HfO2 (Pca21), N on O's site next to N on O's site, charge +1, spin 1/2, on the O site with 3 Hf at a mean 2.10 Å and the O site with 3 Hf at a mean 2.10 Å, about C1 symmetry, nucleus: Hf with 6 O at 2.04 to 2.25 Å and 1 N at 2.35 Å, 3.2 Å from the atom with the most spin by PBEsol on HSE06 geometries (remark: the electron may be partly the host's own) => spin density integrated over the atom's Voronoi cell 0.038 electrons
4H-silicon carbide (P6₃mc, no. 186), nearest-neighbor B(Si)–Mg(Si) pair, 4H polytype, charge +1, spin 1, on the quasi-cubic site of Si and the quasi-cubic site of Si, about C1 symmetry, nucleus: Si with 4 C at 1.85 to 1.88 Å, 1.85 Å from the atom with the most spin by r²SCAN on HSE06 geometries => spin density integrated over the atom's Voronoi cell -0.003 electrons
diamond cubic Si (Fd-3m), C on Si's site next to In on Si's site, charge 0, spin 1/2, about Cs symmetry, nucleus: Si with 4 Si at 2.36 Å, 3.78 Å from the atom with the most spin, mean of 2 alike, the higher in isotropic coupling's size of 2 such by PBEsol on HSE06 geometries (remark: the cell is far too small for this state) => spin density integrated over the atom's Voronoi cell 0.018 electrons